Compound	Symmetry	Case	Theory	Formation energy with Fermi level in mid gap [eV]
AgScS2	P-3m1	P incorporated on the S sublattice (PS), Δμ at the growth limit of lowest defect ΔH_f	r2SCAN with HSE06 band edges	2.15